Computed values

We ran r²SCAN on the (211) surface of ScNiAl (Imma) (no spin) and found that its electron work function is 3.89 eV.
When Zn3BeS4 (R3m) is calculated with r²SCAN (remark: no self-trapped carrier was found), the stabilisation energy of the self-trapped hole relative to the delocalised hole is 0.00 eV.